First-principles data

NbZrBa2O6 (P4/mmm) by PBE → formation enthalpy -3.05 eV/atom
indium antimonide (C2/m) by PBEsol → computed VBM–CBM gap 0.00 eV [lab value: InSb (zincblende, F-43m): band gap 0.17 eV (300 K)]
Al2InP3 (P3m1), +1.2% [0001]/[1-100] shear strain by PBE → directionally averaged hole effective mass (harmonic mean) 0.299 mₑ, E_strain 0.366 meV atom⁻¹, tangential stress 0.425 GPa
ScInN2 (Pm), -1.5% uniaxial strain along [100] by PET-OMat-S (machine-learned potential) → E_strain 2.466 meV atom⁻¹, longitudinal stress in uniaxial tension (+) or compression (−) -4.308 GPa
H2Sb2HfO6 (P-3m1) by PBE+D3(BJ) → mean atomic volume 15.3 Å³ per atom
GeSnO4 (P21/c), (001) plane strained biaxially by -0.8% by PBE → mean atomic volume 11.0 Å³ per atom
platinum (Im-3m) by GFN1-xTB (tight binding) → energy relative to the face-centred cubic (fcc) structure -2.39 meV atom⁻¹
Al4Te2SeS (P3m1) by PBE+D3(BJ) → mass per unit volume 3.701 g/cc, average nearest-neighbor distance ⟨dNN⟩ 2.517 Å, a-axis length 3.857 Å, unit cell dimension c 16.52 Å, avg. NN distance at the Al site (4 neighbors) 2.541 Å
NiCo4Si10 (I4/mmm), (110) plane strained biaxially by -3% by PBEsol → a-axis length 3.782 Å, unit cell dimension c 25.83 Å, mass per unit volume 5.183 g/cc, average nearest-neighbor distance ⟨dNN⟩ 2.279 Å, shortest Co–neighbor distance in the first coordination shell 2.266 Å, distance from cobalt to the furthest atom in its first coordination sphere 2.304 Å
SnHfSr2O6 (P4/mmm) by PBEsol → mean atomic volume 13.6 Å³ per atom
WMo3S3Se5 (Pm) by PBE+D3(BJ) → mean atomic volume 18.9 Å³ per atom
MgZn7 (P-6m2) by PBE → D(E) averaged from about 0.2 eV below to about 0.2 eV above EF 0.225 states/eV per atom